Formula & Space group & Case & Functional & Result \\
\hline
hexagonal NiSe (nickel selenide) & P6$_3$/m & (0001) facet, 5.6 Å film & r2SCAN & work function 5.1 eV \\
tetragonal MnNiCu$_2$ intermetallic & P4/mmm & v$_{\mathrm{Cu}}$[0], 32-atom cell, from the pure elements & PBEsol & formation energy 1.4 eV \\
monoclinic Ti$_2$VC$_2$ (titanium vanadium carbide) & C2/m & (001) facet, 22.1 Å film & PET-OMAD-S (machine-learned potential) & surface energy per unit area 2.4 J m-2 \\
Ge4Si11C & Pm & neutral Si vacancy (site 6 of 11), 32-atom cell, from the pure elements & MACE-MPA-0 (machine-learned potential) & formation energy 1.5 eV \\